DFT results

rock salt Zn0.67Mg0.33O with S on 2.08% of the anion sites, stress-free, one quasi-random Zn32Mg16O47S cell; r2SCAN+rVV10; Zn effective coordination number: 5.9; mean bond length at Zn sites: 2.133 angstrom; Mg effective coordination number: 6.0; mean bond length at Mg sites: 2.107 angstrom; O effective coordination number: 5.9; mean bond length at O sites: 2.121 angstrom
Cd-substituted ZnS in the layered hexagonal phase, kept flat, with Cd at 41.7% cation-site occupancy, unstressed, disorder represented by a single Zn$_{28}$Cd$_{20}$S$_{48}$ quasirandom cell; r2SCAN+rVV10; Zn effective coordination number: 3.5; mean bond length at Zn sites: 2.334 angstrom; Cd effective coordination number: 4.2; mean bond length at Cd sites: 2.561 angstrom; S effective coordination number: 3.5; mean bond length at S sites: 2.409 angstrom
zinc blende ZnO co-doped with 8.33% Li and 8.33% Al on the cation sites, unstressed, disorder represented by a single Zn$_{40}$Li$_4$Al$_4$O$_{48}$ quasirandom cell; r2SCAN+rVV10; Zn effective coordination number: 3.9; mean bond length at Zn sites: 1.962 angstrom; Al effective coordination number: 4.0; mean bond length at Al sites: 1.782 angstrom; Li effective coordination number: 3.9; mean bond length at Li sites: 1.946 angstrom
Se-doped layered hexagonal Zn$_{0.67}$Mg$_{0.33}$O, held flat, with Se on 2.08% of anion sites, unstressed, disorder represented by a single Zn$_{32}$Mg$_{16}$O$_{47}$Se quasirandom cell; r2SCAN+rVV10; Zn effective coordination number: 4.4; mean bond length at Zn sites: 2.033 angstrom; Mg effective coordination number: 4.7; mean bond length at Mg sites: 2.031 angstrom; O effective coordination number: 4.5; mean bond length at O sites: 2.031 angstrom
NaCl-type ZnO with Ge on 2.08% of cation sites, compensated by 2.08% cation-site vacancies, unstressed, disorder represented by a single Zn$_{46}$GeO$_{48}$ quasirandom cell; r2SCAN+rVV10; Zn effective coordination number: 5.9; mean bond length at Zn sites: 2.123 angstrom; Ge effective coordination number: 5.9; mean bond length at Ge sites: 1.914 angstrom; O effective coordination number: 5.8; mean bond length at O sites: 2.116 angstrom
Cd-substituted ZnS in the layered hexagonal phase, kept flat, with Cd at 8.33% cation-site occupancy, unstressed, disorder represented by a single Zn$_{44}$Cd$_4$S$_{48}$ quasirandom cell; r2SCAN+rVV10; Zn effective coordination number: 3.3; mean bond length at Zn sites: 2.303 angstrom; Cd effective coordination number: 4.2; mean bond length at Cd sites: 2.545 angstrom; S effective coordination number: 3.4; mean bond length at S sites: 2.319 angstrom
layered hexagonal (held flat) Al0.75Sc0.25N with Zn on 4.17% of the cation sites and Hf on 4.17% of the cation sites, stress-free, one quasi-random Al32Sc12Hf2Zn2N48 cell; r2SCAN+rVV10; Zn effective coordination number: 4.5; mean bond length at Zn sites: 2.098 angstrom; N effective coordination number: 4.5; mean bond length at N sites: 2.007 angstrom